First-principles data

formula & space group & system & method & remark & result \\
\hline
Ni2CuAl2 & P3m1 & (11-20) surface, 7.9 Å film & HSE & doubtful: it includes the strain energy of another functional's geometry & surface energy 1.6 J/m2 \\
Pd$_2$AgZn$_6$(10$\bar{1}$0) slab & P$\bar{6}$2m & 12.8 Å film & SevenNet-0 (machine-learned potential) & - & surface energy 1.0 J/m2 \\
Sc$_3$Ir$_2$Co & P$\bar{3}$m1 & - & HSEsol & - & density of states within about 0.4 eV of the Fermi level 0.277 states/eV per atom; largest spin moment on one atom 1.586 μB \\
BaMgAg(001) slab & Pnma & 13.5 Å film & HSE12s & - & work function 2.3 eV \\
BaIrAlO$_6$(11$\bar{2}$0) slab & P312 & 7.6 Å film & HSE & doubtful: it includes the strain energy of another functional's geometry & surface energy 0.6 J/m2 \\
SrPdMnGe2 & I-4m2 & - & mBEEF & - & density of states within about 0.4 eV of the Fermi level 0.421 states/eV per atom; spin polarisation near the Fermi level 18.31 %; largest spin moment on one atom 3.880 μB \\
GeSiC & P-3m1 & neutral Si-on-Ge antisite, 24-atom cell, from the pure elements & r²SCAN & - & formation energy -0.5 eV \\
FrLiZnPo$_2$ & I$\bar{4}$m2 & substitutional antimony on the polonium site, 1 in 10 & GGA-PBEsol & - & substitution energy 1.3 eV \\
NbMo2ReS8 & Pmm2 & - & r²SCAN & - & density of states within about 0.4 eV of the Fermi level 0.361 states/eV per atom \\
Ba2ScZrO6 & Fm-3m & Mo substituting for Zr, 1 in 4 & r2SCAN+rVV10 & - & substitution energy -0.3 eV \\
CoNi4Si10 & I4/m & (100) surface, 8.5 Å film & OFR2 & doubtful: it includes the strain energy of another functional's geometry & surface energy 1.8 J/m2 \\
SrLaSi$_3$ & Cmcm & - & HSE & - & density of states within about 0.2 eV of the Fermi level 0.416 states/eV per atom \\